r²SCAN gives the LaTiO2N (103) surface (No. 24) a surface energy of 1.36 J/m².
HSE06+D3 predicts that cadmium indium selenide (CdIn2Se4) (No. 164) has an energy of formation of -0.57 eV per atom.
G₀W₀@HSE06 predicts that lanthanum arsenide (LaAs2) (No. 14) (start: HSE06) has a least direct gap by G0W0 from HSE06 of 1.40 eV and an excess of the least direct gap over the band gap by G0W0 from HSE06 of 0.83 eV.
r²SCAN gives strontium copper arsenide (SrCu2As2) (No. 12) an energy of formation of -0.61 eV per atom.